With r2SCAN+rVV10, we obtain for an Al atom (in AlCl2; bonded to 2 Cl, and to 2 O of the surface) of reacted AlCl3 (split into AlCl2 (on Hf and O) and Cl (on Hf)) on pristine monoclinic HfO2(001) (surface coverage 0.95 nm⁻²) (remark: the surface is metastable, as it has a lower form; other products may be lower) a shortest Al–Cl bond length of 2.08 Å, a length of the longest aluminum–chlorine bond of 2.23 Å, a closest Al–O contact distance to the surface of 1.71 Å, a longest adsorbate–surface Al–O bond of 1.79 Å and a height above the topmost non-hydrogen atom of the adsorbate-free surface of 1.4 Å.

Calculations on the gas-phase dissociation RuH(iPr-amd)(CO)2⁺ → RuH(CO)2⁺ + iPr-amd (iPr-amd: N,N'-diisopropylacetamidinato) with ωB97M-V//ωB97X-D3(BJ) (remark: not checked against measurements) yield a ΔE of dissociation at 0 K of 4.47 eV.

Calculations on the aqueous cleavage of the Si-O bond of Si(OH)F2-OSiH3 (a cluster model of SiO2) by H3PO4 (no further explicit waters, etchant at 1 mol/L, associative path) with r2SCAN-D4/SMD//B3LYP-D4 (remark: this method missed its lab check) yield a free energy of the pre-reaction complex with respect to the isolated reactants at 25 °C of 11.2 kJ/mol, a free energy of the Si–O bond-forming transition state TS1 relative to the isolated reactants at 25 °C of 27.7 kJ/mol, a free energy of intermediate 1 (adduct) at 25 °C with respect to the separated reactants of 22.3 kJ/mol, a G_rel of the 2nd TS (H transfer, 25 °C, reference: reactants at infinite separation) of 46.5 kJ/mol, a relative Gibbs energy of the adduct INT2 (25 °C, separated reactants as zero) of 48.3 kJ/mol and a ΔG(TS3, Si–O cleavage) vs. separated reactants at 25 °C of 51.4 kJ/mol.

Calculations on a Zn atom (bonded to 4 O at 1.92 to 2.06 Å) in amorphous In-Zn-O with In:Zn = 1:3 (defect-free, melt-quenched sample 5) with DFT (r2SCAN) (remark: such values missed their lab check; a learned potential made the glass) yield a nuclear quadrupole coupling constant C_Q of ⁶⁷Zn of 14.7 MHz and an EFG asymmetry parameter η of 0.62.

With ωB97X-D3(BJ), we obtain for the post-reaction complex of the ligand exchange BCl2CH2CH3 + Zn(C2H5)2 → BCl(CH2CH3)2 + Zn(C2H5)Cl in the gas phase (singlet spin state) a B-Cl bond length (bond that breaks during the reaction) of 2.01 Å, a Mayer bond order (MBO) of the B–Cl bond cleaved during the reaction of 0.68, a Zn-C bond length (bond that breaks during the reaction) of 3.42 Å, a Mayer bond order (MBO) of the Zn–C bond cleaved during the reaction of 0.00, a B–C separation for the bond created by the reaction of 1.59 Å and a Mayer bond index of the B-C bond that the reaction creates of 1.16.

Calculations on Si on B's site next to interstitial H in h-BN (space group P63/mmc) (at the measured lattice, charge +1, spin 1/2, about Cs symmetry, nucleus: N with 1 H at 1.03 Å, 2 B at 1.52 Å and 1 Si at 1.80 Å, 1.8 Å from the atom with the most spin) with DD-PBE0 on HSE06 geometries (remark: this charge is never the stable one) yield a ¹⁴N Fermi contact hyperfine constant of 37.2 MHz, a nitrogen-14 anisotropic hyperfine parameter (A∥ − a)/2 of 3.11 MHz, a ¹⁴N quadrupole coupling constant e²qQ/h of 1.74 MHz and a spin density integrated over the atom's Voronoi cell of 0.061 electrons.

With DFT (r2SCAN), we obtain for the recoil ejection of O from the surface of pristine amorphous InGaZnO4 surface (O recoil perpendicular to and away from the surface, site 0.38 Å below the outermost atom, 2 O–Ga surface bonds, cell area 1.16 nm², 0 K) (remark: a learned potential made the glass) a pre-kick mean O-Ga bond length to the surface of 1.83 Å, an atoms-in-molecules (AIM) charge on the kicked O before the impulse of -1.18 e and an average Bader charge on the bonded Ga neighbours prior to recoil of 1.85 e.

Calculations on the reaction WF5* → WF4* + F* (further dissociation; following WF6 → WF5* + F*; the grafted W is bonded to one Ge of the surface) on bare Ge(100) showing the p(2×2) buckled-dimer structure (in-plane supercell area 1.28 nm²) with HSE06-D3(BJ)//r2SCAN+rVV10 (remark: not checked against measurements) yield a barrier height of 0.81 eV and a reverse activation energy of 0.47 eV.

Calculations on the etch step *Zr + *OH + HCl(g) + H2O(g) → *Zr-Cl + H2O(g) + H2O(g) (HCl turning OH into H2O, with H2O as the proton's relay) on hydroxyl-covered monoclinic ZrO2(001) bearing 7.5 μ-OH per nm² (A_cell = 1.07 nm²) with RPBE//r2SCAN+rVV10 (remark: not checked against measurements) yield an energy of the separated products relative to the separated reactants of -0.06 eV, a reaction energy E_rxn (separated reactants to separated products, best of the sites sampled) of 0.07 eV and an energy of reaction from infinitely separated reactants to surface-bound products prior to desorption of -0.72 eV.

With hybrid DFT (HSE06), we obtain for O-vacancy defect near the interface between Si2N2O and Si(001) (d = 4.5 Å from interface 1 into a-Si2N2O, local coordination 2 × Si) (remark: one site in one model; shallow levels aren't counted) a stable charge q for EV ≤ EF ≤ EC of Si of 0.00 e.

Calculations on chromium at the (11-24)[1-100] symmetric tilt grain boundary in hcp ruthenium (Ru substitutional site, 1.2 Å off the boundary plane, 1 solute/0.65 nm²) with DFT (r2SCAN) (remark: this method missed its lab check) yield a dopant or impurity segregation energy, bulk Ru substitutional site as zero (negative if trapped) of -0.32 eV.

Calculations on the S_O-H_i complex in α-quartz SiO2 (space group P3_221) (net magnetization 1 μB (q = +2), 0 μB (q = +1), metastable geometry for q = +1) with DD-r2SCAN (remark: the same atoms are lower as another defect; the pair isn't bound at some charges; such values missed their lab check) yield a relaxation energy in charge state +2, from the equilibrium geometry of charge state +1 of 1.25 eV, a Huang–Rhys factor for lattice relaxation after the charge-state change +1 → +2, evaluated in charge state +2 of 33, an effective phonon energy at charge +2, +2/+1 configuration coordinate of 30 meV, a relaxation energy in charge state +1, from the equilibrium geometry of charge state +2 of 1.29 eV, a Huang–Rhys factor for lattice relaxation after the charge-state change +2 → +1, evaluated in charge state +1 of 33 and an effective phonon energy at charge +1, +2/+1 configuration coordinate of 31 meV.

Calculations on a Ga atom (bonded to 5 O; 3.27 Å from the defect) at interstitial H (charge -1; as H on metal; nearest metals Zn at 1.7 Å, In at 1.8 Å, Zn at 2.8 Å, Ga at 3.1 Å and In at 3.2 Å) in amorphous In-Ga-Zn oxide (In:Ga:Zn = 3:1:1) with LAK on r2SCAN geometries (remark: such values missed their lab check; a learned potential made the glass; usually not the lowest form at this charge) yield a C_Q(⁷¹Ga) of 14.3 MHz.

With r2SCAN+rVV10, we obtain for the reaction As-As + HF → As-F + H-As of one molecule with one As-As bond in a-As2Se3 (at one 2.57 Å bond picked for a low transition state, with the attacked As bonded to 2 Se and 1 As, and the leaving As to 2 Se and 1 As at angles of 93° and 104° to the bond, at the transition state) (remark: a learned potential made the glass; other bonds change too; the highest of 2 saddles) a partial charge of the attacked arsenic from Bader analysis of 0.54 e, an AIM charge on the departing arsenic atom of 0.09 e, a Bader charge of the molecule-derived F of -0.82 e and an atoms-in-molecules (AIM) net charge of the transferred hydrogen of 0.67 e.

Calculations on the reaction O2 → O* + O* (dissociative adsorption) on uncovered Cu(111) surface (in-plane supercell area 0.88 nm²) with r2SCAN+rVV10 yield a transition-state interatomic distance of the O–O bond broken in the reaction of 1.68 Å and a lower bound on the imaginary mode frequency at the first-order saddle point of 432 1/cm.

With PBE0-D3(BJ)//ωB97X-D3(BJ), we obtain for the prereaction complex for gas-phase formation of MoCl3F2 and HCl from MoCl4F and HF by protonolysis (multiplicity: doublet) (remark: not checked against measurements) a H(298 K) − ΣH(free reactants, 298 K) of -15.6 kJ/mol.

With r2SCAN-D4/SMD//B3LYP-D4, we obtain for the aqueous cleavage of the Si-Ge bond of SiF3-Ge(SiH3)3 (a cluster model of SiGe) by water (3 further explicit waters, in pure water, associative path) (remark: this method missed its lab check; ωB97M-V's barriers for Ge and SiGe are far above those from measured etch rates) a maximum Gibbs energy rise from the reactants or any minimum to a later transition state at 25 °C of 50.2 kJ/mol and a log₁₀(k_TST/s⁻¹) per bond (pure H₂O, 25 °C) of 4.0.

Calculations on atomic chlorine adsorbed on the silicon-terminated (011) surface of PtSi (cell axes with b < a < c, 1.3 Cl/nm², most stable site) with rev-vdW-DF2 yield a smallest of the three chlorine vibration frequencies in the rigid-lattice approximation of 67 1/cm, a Cl vib. freq. (fixed host, 2nd highest of 3 modes) of 87 1/cm and a ν_max(Cl) (highest of 3 modes, fixed host) of 334 1/cm.

With DFT (r2SCAN), we obtain for an O atom (bonded to 4 In at 2.13 to 2.32 Å) (the higher in coupling of 2 such) in amorphous In-Ga-O with In:Ga = 2:1 (defect-free, melt-quenched sample 3) (remark: such values missed their lab check; a learned potential made the glass) a ¹⁷O quadrupole coupling C_Q (eQV_zz/h) of 3.17 MHz and an EFG asymmetry parameter η of 0.49.

Calculations on RP-phase Sr5Ti4O13 co-doped with 2 La at the Sr site and 2 Sc at the Ti site per 2 f.u. (most stable ordering found, fully relaxed to zero stress, space group P-1, a ≤ b in the undistorted Ruddlesden-Popper cell) with DFT-PBEsol (remark: the same calculation in PBEsol on the r2SCAN+rVV10 structure missed its lab check) yield an a-axis high-frequency permittivity ε∞ of 5.45, an optical dielectric constant along the b axis of 5.45 and an optical permittivity ε∞ along c of 5.33.

Calculations on the Si–N bond-breaking reaction between H2F3⁻ and a cluster mimicking silicon nitride (Si(NHSiH3)F2-NHSiH3) under aqueous conditions (microsolvated by 3 extra waters, 1 mol/L etchant, associative route) with ωB97M-V/SMD//B3LYP-D4 (remark: this method missed its lab check; in ωB97M-V/SMD it lies below a neighboring minimum, so is no barrier from that side) yield a ΔG(isolated reactants → TS4 with 2 H transfers) at 25 °C of -33.5 kJ/mol.

With harmonic transition-state theory on RPBE//rev-vdW-DF2, we obtain for the reaction H2* + Cl* → HCl* + H* on Co/Si-terminated CoSi(100) precovered with 8.5 Cl per nm² (1.17 nm² cell) (remark: the surface itself rearranges; the barrier may be too high, as the path starts above the reactants' lowest state) a log10(k_rev/s⁻¹) at 300 °C, per site at unit coverages of -5.6.

With r2SCAN+rVV10, we obtain for the reaction Li* + F* + Hacnac(g) → Li(acnac)* + HF(g) (acnac = 4-iminopent-2-en-2-olate) at a top Li atom (originally bonded to 5 F) on LiF(100) surface (1.18 nm² slab cell) (remark: not checked against measurements) a reaction energy of the ligand uptake step of 1.45 eV.

With RPBE//rev-vdW-DF2, we obtain for scission of surface-bound Hf(NH)I3 into surface-bound HfI3 and NH on the Hf/N termination of HfN(100) (remark: no saddle was found on the path) an activation energy along the proposed path, from the adsorbed reactant of 2.40 eV.

With r2SCAN on HSE06 geometries, we obtain for the C_N-Ti_Al complex in wurtzite AlN (space group P6_3mc) (charge -1, spin 1/2, about Cs symmetry, nucleus: Al with 3 N at 1.91 to 1.92 Å and 1 C at 1.92 Å, 3.0 Å from the atom with the most spin) (remark: the isotropic part lacks core polarization) a ²⁷Al Fermi contact coupling A_iso of -4.68 MHz and a ²⁷Al anisotropic hyperfine constant b (A∥ = a + 2b) of 0.59 MHz.

Calculations on an M-phase (P21/c) ZrO2 (001) film with 6 layers of metal ions and vacuum on both sides (2×1 cell, bare, 2 Dy on Zr sites and 1 O vacancy per 54 Å² cell, dopants in the middle layers) with one-shot HSE06 on r2SCAN+rVV10 orbitals and geometries (remark: not checked against measurements; includes the doped film's leaving its phase) yield a Dy solution energy with bixbyite Dy2O3 as the Dy source and monoclinic ZrO2 as the sink of 0.217 eV per Dy.

With B3LYP-D4/C-PCM, we obtain for the second transition state in the aqueous cleavage of the Si-Si bond of Si(SiH3)2F-SiH3 (a cluster model of silicon) by acid hydrolysis with H3O⁺ (3 further explicit waters, etchant at 1 mol/L, associative path; at this point: Si-Si breaks and 2 H transfers) a silicon–silicon separation along the bond to the leaving group of 3.075 Å and a magnitude of the imaginary vibrational frequency of 103 1/cm.

Calculations on a bilayer of GaSe-type GaInS2 (S-In-Ga-S from the bottom) on GaSe-type GaInS2 (S-Ga-In-S from the bottom) in AbbA CbbC stacking (sites labeled bottom to top, uppercase for anions and lowercase for cations) with optB86b-vdW (remark: not checked against measurements) yield a valence band edge referenced to the upper vacuum level of -6.045 eV and a conduction band minimum relative to the top vacuum level of -4.562 eV.

Calculations on a short-circuited Pt(111)/wurtzite Al0.67Sc0.33N(0001)/Pt(111) capacitor (8 cation planes thick, ordered alloy with zigzag chains of the rarer cation, fcc Pt strained to fit the film, abrupt single-domain model, with Ti in place of the metal of the electrode's first plane at its top interface, polarized toward the top interface, planes counted from the interface that the polarization points away from) with r2SCAN+rVV10 (remark: not checked against measurements; an electrode reconstructed) yield a local cation–anion polar displacement normal to the interface at cation plane 1 of 0.41 Å, a local cation–anion polar displacement normal to the interface at cation plane 2 of 0.47 Å, a local cation–anion polar displacement normal to the interface at cation plane 3 of 0.47 Å, a local cation–anion polar displacement normal to the interface at cation plane 4 of 0.47 Å, a local cation–anion polar displacement normal to the interface at cation plane 5 of 0.47 Å and a local cation–anion polar displacement normal to the interface at cation plane 6 of 0.47 Å.

With ωB97M-V//ωB97X-D3(BJ), we obtain for the gas-phase proton-transfer reaction Pt(CH3O)F5 + CH3OH → Pt(CH3O)2F4 + HF an Eckart tunnelling correction κ for the highest-energy TS at 100 °C of 1, an Eckart tunnelling correction κ for the highest-energy TS at 200 °C of 1, an Eckart tunnelling correction κ for the highest-energy TS at 300 °C of 1 and an Eckart tunnelling correction κ for the highest-energy TS at 400 °C of 1.

Calculations on an O atom (bonded to 2 In and 1 Ga; 3.10 Å from the defect) at an O vacancy holding one H (charge +1; as H on metal; the missing O was bonded to 2 In and 2 Ga; nearest metals Ga at 1.9 Å, In at 2.3 Å, Ga at 2.5 Å, In at 2.8 Å and Ga at 3.6 Å) in a-InGaZnO (In:Ga:Zn = 2:3:1) with LAK on r2SCAN geometries (remark: such values missed their lab check; a learned potential made the glass) yield a ¹⁷O quadrupole coupling C_Q (eQV_zz/h) of 4.38 MHz.

With rev-vdW-DF2, we obtain for an adsorbate layer of NH2 on NiAl(100) with Al termination (slab cell with a surface area of 1.0 nm²) a surface work function at 8.0 adsorbates/nm² of 2.73 eV, a mean Bader charge per adsorbate at 8.0 per nm² of -0.86 e, a surface work function at 10.0 adsorbates/nm² of 2.82 eV, a mean Bader charge per adsorbate at 10.0 per nm² of -0.84 e, a surface work function at 12.1 adsorbates/nm² of 2.64 eV and a mean Bader charge per adsorbate at 12.1 per nm² of -0.85 e.